With r²SCAN, we obtain for P_O in β-gallium(III) oxide (C2/m) (oxygen site having 3 gallium neighbours, mean distance 1.91 Å, excess of spin-up over spin-down worth 1 μB at charge 0 and 0 μB at charge -1) (remark: one charge is never the lowest (negative U); such values missed their lab check) a structural relaxation energy of the q = 0 state from the atomic positions of the q = -1 state of 0.99 eV, a Huang–Rhys S of the final charge state 0 after a vertical transition at the geometry of charge state -1 of 32, an effective phonon frequency ħΩ for charge state 0 in the 0/-1 configuration coordinate diagram of 25 meV, a structural relaxation energy of the q = -1 state from the atomic positions of the q = 0 state of 1.05 eV, a Huang–Rhys S of the final charge state -1 after a vertical transition at the geometry of charge state 0 of 32 and an effective phonon frequency ħΩ for charge state -1 in the 0/-1 configuration coordinate diagram of 27 meV.
Calculations on Sb_Zn in wurtzite zinc(II) oxide (P6₃mc) (net spin moment: 1 μB for charge +2, 0 μB for charge +1) with HISS (remark: one charge is never the lowest (negative U); such values missed their lab check) yield a structural relaxation energy of the q = +2 state from the atomic positions of the q = +1 state of 1.04 eV, a Huang–Rhys S of the final charge state +2 after a vertical transition at the geometry of charge state +1 of 58, an effective phonon frequency ħΩ for charge state +2 in the +2/+1 configuration coordinate diagram of 15 meV, a structural relaxation energy of the q = +1 state from the atomic positions of the q = +2 state of 0.97 eV, a Huang–Rhys S of the final charge state +1 after a vertical transition at the geometry of charge state +2 of 36 and an effective phonon frequency ħΩ for charge state +1 in the +2/+1 configuration coordinate diagram of 23 meV.
With r²SCAN, we obtain for the (B_C–Mg_Si) defect complex in 4H-silicon carbide (on the quasi-cubic site of C and the quasi-cubic site of Si, net spin 1 μB at charge +2 and 2 μB at charge +1) (remark: it has rearranged away from the named sites; one charge is never the lowest (negative U); the same atoms are lower as another defect; such values missed their lab check) a structural relaxation energy of the q = +2 state from the atomic positions of the q = +1 state of 0.41 eV, a Huang–Rhys S of the final charge state +2 after a vertical transition at the geometry of charge state +1 of 8.7, an effective phonon frequency ħΩ for charge state +2 in the +2/+1 configuration coordinate diagram of 40 meV, a structural relaxation energy of the q = +1 state from the atomic positions of the q = +2 state of 0.43 eV, a Huang–Rhys S of the final charge state +1 after a vertical transition at the geometry of charge state +2 of 9.1 and an effective phonon frequency ħΩ for charge state +1 in the +2/+1 configuration coordinate diagram of 41 meV.
With r²SCAN, we obtain for the (Be_Ga–V_N) defect complex in wurtzite gallium(III) nitride (net spin moment: 1 μB for charge +1, 0 μB for charge 0) (remark: one charge is never the lowest (negative U); from an extrapolated curve; such values missed their lab check) a structural relaxation energy of the q = +1 state from the atomic positions of the q = 0 state of 0.75 eV and a Huang–Rhys S of the final charge state +1 after a vertical transition at the geometry of charge state 0 of 31.
With HSE06, we obtain for the (S_C–Hᵢ) defect complex in cubic diamond (carbon) (net spin moment: 0 μB for charge +1, 1 μB for charge 0) (remark: such values missed their lab check) a structural relaxation energy of the q = +1 state from the atomic positions of the q = 0 state of 0.53 eV, a Huang–Rhys S of the final charge state +1 after a vertical transition at the geometry of charge state 0 of 7.7, an effective phonon frequency ħΩ for charge state +1 in the +1/0 configuration coordinate diagram of 69 meV, a structural relaxation energy of the q = 0 state from the atomic positions of the q = +1 state of 0.39 eV, a Huang–Rhys S of the final charge state 0 after a vertical transition at the geometry of charge state +1 of 6.3 and an effective phonon frequency ħΩ for charge state 0 in the +1/0 configuration coordinate diagram of 63 meV.
With HISS, we obtain for the (B_Si–Ga_Si) defect complex in silicon-I (net spin moment: 1 μB for charge -1, 0 μB for charge -2) (remark: the pair isn't bound at some charges; such values missed their lab check) a structural relaxation energy of the q = -1 state from the atomic positions of the q = -2 state of 0.22 eV, a Huang–Rhys S of the final charge state -1 after a vertical transition at the geometry of charge state -2 of 9.9, an effective phonon frequency ħΩ for charge state -1 in the -1/-2 configuration coordinate diagram of 22 meV, a structural relaxation energy of the q = -2 state from the atomic positions of the q = -1 state of 0.35 eV, a Huang–Rhys S of the final charge state -2 after a vertical transition at the geometry of charge state -1 of 10 and an effective phonon frequency ħΩ for charge state -2 in the -1/-2 configuration coordinate diagram of 34 meV.
With DD-r2SCAN, we obtain for Ta_Ti in rutile (titania) (net spin moment: 0 μB for charge +1, 1 μB for charge 0) (remark: depends on the cell's size; such values missed their lab check) a structural relaxation energy of the q = +1 state from the atomic positions of the q = 0 state of 0.79 eV, a Huang–Rhys S of the final charge state +1 after a vertical transition at the geometry of charge state 0 of 15, an effective phonon frequency ħΩ for charge state +1 in the +1/0 configuration coordinate diagram of 45 meV, a structural relaxation energy of the q = 0 state from the atomic positions of the q = +1 state of 0.42 eV, a Huang–Rhys S of the final charge state 0 after a vertical transition at the geometry of charge state +1 of 7.0 and an effective phonon frequency ħΩ for charge state 0 in the +1/0 configuration coordinate diagram of 37 meV.
With HSE06, we obtain for Sb_N in wurtzite aluminum nitride (P6₃mc) (spin-polarized, total moment 0 μB at charge state +4 and 1 μB at charge state +3, not the lowest-energy structure but a metastable one at charge state +3) (remark: one charge is never the lowest (negative U); the spin is unsure; a lower electronic state was found; an unsure charge correction; such values missed their lab check) a structural relaxation energy of the q = +4 state from the atomic positions of the q = +3 state of 0.89 eV, a Huang–Rhys S of the final charge state +4 after a vertical transition at the geometry of charge state +3 of 37, an effective phonon frequency ħΩ for charge state +4 in the +4/+3 configuration coordinate diagram of 20 meV, a structural relaxation energy of the q = +3 state from the atomic positions of the q = +4 state of 1.55 eV, a Huang–Rhys S of the final charge state +3 after a vertical transition at the geometry of charge state +4 of 71 and an effective phonon frequency ħΩ for charge state +3 in the +4/+3 configuration coordinate diagram of 20 meV.
Calculations on the (C_O–V_O) defect complex in alpha-aluminum oxide (R-3c) (net spin moment: 1 μB for charge +3, 0 μB for charge +2) with HISS (remark: it has rearranged away from the named sites; one charge is never the lowest (negative U); such values missed their lab check) yield a structural relaxation energy of the q = +3 state from the atomic positions of the q = +2 state of 1.64 eV, a Huang–Rhys S of the final charge state +3 after a vertical transition at the geometry of charge state +2 of 24, an effective phonon frequency ħΩ for charge state +3 in the +3/+2 configuration coordinate diagram of 62 meV, a structural relaxation energy of the q = +2 state from the atomic positions of the q = +3 state of 1.70 eV, a Huang–Rhys S of the final charge state +2 after a vertical transition at the geometry of charge state +3 of 25 and an effective phonon frequency ħΩ for charge state +2 in the +3/+2 configuration coordinate diagram of 62 meV.
Calculations on the (Mg_Hf–Ti_Hf) defect complex in baddeleyite-type hafnia (net spin moment: 0 μB for charge -2, 1 μB for charge -3) with r²SCAN (remark: the pair isn't bound at some charges; such values missed their lab check) yield a structural relaxation energy of the q = -2 state from the atomic positions of the q = -3 state of 0.93 eV, a Huang–Rhys S of the final charge state -2 after a vertical transition at the geometry of charge state -3 of 16, an effective phonon frequency ħΩ for charge state -2 in the -2/-3 configuration coordinate diagram of 50 meV, a structural relaxation energy of the q = -3 state from the atomic positions of the q = -2 state of 0.88 eV, a Huang–Rhys S of the final charge state -3 after a vertical transition at the geometry of charge state -2 of 16 and an effective phonon frequency ħΩ for charge state -3 in the -2/-3 configuration coordinate diagram of 48 meV.
Calculations on Rh_Ga in ZB gallium(III) arsenide (net spin moment: 2 μB for charge 0, 3 μB for charge -1) with DD-r2SCAN (remark: the spin is unsure; such values missed their lab check) yield a structural relaxation energy of the q = 0 state from the atomic positions of the q = -1 state of 0.13 eV, a Huang–Rhys S of the final charge state 0 after a vertical transition at the geometry of charge state -1 of 8.7, an effective phonon frequency ħΩ for charge state 0 in the 0/-1 configuration coordinate diagram of 14 meV, a structural relaxation energy of the q = -1 state from the atomic positions of the q = 0 state of 0.14 eV, a Huang–Rhys S of the final charge state -1 after a vertical transition at the geometry of charge state 0 of 9.1 and an effective phonon frequency ħΩ for charge state -1 in the 0/-1 configuration coordinate diagram of 14 meV.
With DD-r2SCAN, we obtain for the (C_Si–V_N) defect complex in β-silicon nitride (N site surrounded by 3 Si atoms averaging 1.74 Å away, m_tot(q = 0) = 1 μB, m_tot(q = -1) = 0 μB, q = 0 not in its ground-state configuration) (remark: such values missed their lab check) a structural relaxation energy of the q = 0 state from the atomic positions of the q = -1 state of 1.23 eV, a Huang–Rhys S of the final charge state 0 after a vertical transition at the geometry of charge state -1 of 16, an effective phonon frequency ħΩ for charge state 0 in the 0/-1 configuration coordinate diagram of 69 meV, a structural relaxation energy of the q = -1 state from the atomic positions of the q = 0 state of 1.08 eV, a Huang–Rhys S of the final charge state -1 after a vertical transition at the geometry of charge state 0 of 13 and an effective phonon frequency ħΩ for charge state -1 in the 0/-1 configuration coordinate diagram of 76 meV.